| Compound | Space group | Case | Theory | Remark | Result |
|---|---|---|---|---|---|
| VCa$_{2}$O$_{4}$ | Pbam | (010) surface, 9.2 Å film | r²SCAN+D3(BJ)-ATM | - | largest local magnetic moment (spin contribution) 0.851 Bohr magnetons |
| B$_{6}$N$_{3}$P$_{2}$As | P3m1 | - | r²SCAN+SOC | - | near-Fermi-level density of states (DOS, window half-width ≈ 0.4 eV) 0.034 states/eV per atom |
| MgSn5 | P-62m | (10-10) surface, 14.8 Å film | BEEF-vdW | - | electron work function 4.3 eV |
| MgSb$_{2}$F$_{8}$ | C2/m | 2D form, 2 layers | rVV10 | - | cleavage energy E$_{cl}$ 0.5 J m⁻² |
| MnCoGe | P-62m | - | r²SCAN | doubtful: it relaxed to a cell whose proportions differ from the given one's by over 8% | near-Fermi-level density of states (DOS, window half-width ≈ 0.2 eV) 0.260 states/eV per atom; spin polarization around the Fermi energy 38.72 %; arithmetic mean of the Voigt and Reuss shear moduli 57.57 GPa; Hill-averaged Young's modulus 151.8 GPa; C11 228.0 GPa; C12 92.60 GPa |
| Ba$_{4}$N$_{2}$FBr | R$\bar{3}$m | substitutional As impurity at the N site, 1 in 8 | HISS | - | calculated maximum bandgap in the neighbourhood of the Fermi energy 2.095 eV; calculated energy of the lowest unoccupied state relative to the highest occupied state 2.095 eV |
| Ga$_{2}$In$_{3}$P$_{2}$As$_{3}$ | Cm | (010) surface, 4.1 Å film | HSE | - | calculated E$_{g}$^dir 2.490 eV |
| AuV | P2$_{1}$/m | - | GGA-PBEsol | - | near-Fermi-level density of states (DOS, window half-width ≈ 0.2 eV) 0.776 states/eV per atom; Fermi-surface average of v$_{F}$ 3.197 10⁵ m/s |
| ordered Mg$_{0.5}$Zn$_{0.5}$Se | P1 | substitutional In impurity at the Zn site (site 2 of 3), 1 in 6 | LAK | doubtful | M$_{tot}$ per cell 0.333 Bohr magnetons; largest local magnetic moment (spin contribution) 0.090 Bohr magnetons |
| Sn$_{3}$TaTe$_{5}$SSe$_{2}$ | Pm | - | rev-vdW-DF2 | - | formation energy per atom -0.3 eV/atom |
| Bi4SSeTe4 | Cm, #8 | - | r²SCAN+D3(BJ) | - | formation energy per atom -0.3 eV/atom |
| CaSiO$_{3}$-walstromite | - | substitutional Na impurity at the Ca site (site 3 of 3), 1 in 6 | HSE | - | energy of substitution 5.4 eV |
| La4Cu6ZnCdSn8 | I-42m | - | GGA-PBEsol | - | formation energy per atom -0.5 eV/atom |
| AgYSe$_{2}$ | P$\bar{4}$2$_{1}$m | (100) surface, 13.2 Å film | HSE | - | mean nearest-neighbor separation 2.653 Å; film thickness measured between the outermost atomic centers 13.28 Å; minimum interatomic distance 2.518 Å |
| Ga$_{2}$Zn$_{2}$Cu$_{7}$ | Imm2 | (010) surface, 5.4 Å film | MS-B86bl | doubtful | near-Fermi-level density of states (DOS, window half-width ≈ 0.2 eV) 0.405 states/eV per atom |
| Sb4Te3 | R-3m | Pd substituting for Sb (6-fold site), 1 in 16 | r²SCAN+SOC | doubtful: it includes the strain energy of another functional's geometry | energy of substitution 0.1 eV |
| Zn$_{4}$Cd$_{3}$S$_{4}$Se$_{3}$ | R3m | - | r²SCAN+D4 | - | calculated maximum bandgap in the neighbourhood of the Fermi energy 1.263 eV; calculated energy of the lowest unoccupied state relative to the highest occupied state 1.263 eV |
| Br3CsMg(10-10) surface | P6_3/mmc | film 19.6 angstroms in thickness | HSE | - | mean nearest-neighbor separation 2.892 Å; film thickness measured between the outermost atomic centers 17.63 Å; minimum interatomic distance 2.643 Å |
| In$_{3}$AgRh$_{2}$Y$_{3}$ | P31m | neutral Y on the Rh site, 27-atom cell | PBEsol+DMFT | - | maximum long-time d-shell magnetic moment in the paramagnetic phase 0.044 Bohr magnetons; largest unscreened (instantaneous) d-shell local moment 1.178 Bohr magnetons |
| Ag$_{5}$ZrMg$_{4}$ | P4/mmm | - | SevenNet-l3i5 (machine-learned potential) | - | arithmetic mean of the Voigt and Reuss shear moduli 16.19 GPa; Hill-averaged Young's modulus 45.19 GPa; C11 79.22 GPa; C12 69.80 GPa; C13 67.21 GPa; C33 81.94 GPa |
| Chevrel-phase Mo$_{3}$Te$_{4}$ | - | substitutional Cr impurity at the Mo site, 1 in 12 | HSE | - | energy of substitution 1.4 eV |
| Al$_{2}$InC | P6$_{3}$/mmc | (10$\bar{1}$0) surface, 10.8 Å film | HSE | - | calculated energy gap 0.0 eV |
| TbPd2Sn | Fm-3m | (110) surface, 9.5 Å film | GGA-PBEsol | - | net magnetization 1.5 μB per atom |
| Pd$_{8}$Si$_{2}$P | P$\bar{1}$ | neutral interstitial C atom, 33-atom cell | HSE | - | near-Fermi-level density of states (DOS, window half-width ≈ 0.4 eV) 0.240 states/eV per atom |
| ordered GaSb$_{0.25}$As$_{0.75}$ | Cm | - | GGA-PBEsol | - | volume 24 A^3/atom |
| ordered Si$_{0.5}$Ge$_{0.5}$ | Pnnm | (001) surface, 7.9 Å film, hydrogen-capped | r²SCAN | - | surface energy referenced to the bulk and molecular H$_{2}$ 0.228 J m⁻² |
| CeC$_{3}$O$_{6}$H$_{3}$ | R3m | neutral interstitial Li atom, 26-atom cell | GGA-PBEsol | - | near-Fermi-level density of states (DOS, window half-width ≈ 0.4 eV) 0.580 states/eV per atom; spin polarization around the Fermi energy 77.56 %; M$_{tot}$ per cell 2.864 Bohr magnetons; largest local magnetic moment (spin contribution) 1.044 Bohr magnetons |
| ScSrAs | P4/nmm | (100) surface, 10.6 Å film | GGA-PBEsol | - | surface energy per unit area 0.9 J m⁻² |
| Al$_{10}$CuNiMo$_{4}$ | Pmmm | neutral Mo on the Al site (next to 8 Al and 4 Mo), 32-atom cell | HSE | - | near-Fermi-level density of states (DOS, window half-width ≈ 0.4 eV) 0.226 states/eV per atom |
| vacancy-ordered double perovskite Cs2SnBr6 | Fm-3m | (111) surface, 12.5 Å film | r²SCAN+D3(BJ) | - | ionisation energy 6.6 eV |
| Sc$_{2}$N | - | (001) surface slab, about 7 Å thick, with Ga for the outermost Sc | DFT-LDA | - | electron work function 3.4 eV |
| GaY$_{4}$TeSe$_{2}$ | P2/m | substitutional Al impurity at the Ga site, 1 in 4 | HSE | - | near-Fermi-level density of states (DOS, window half-width ≈ 0.4 eV) 0.318 states/eV per atom |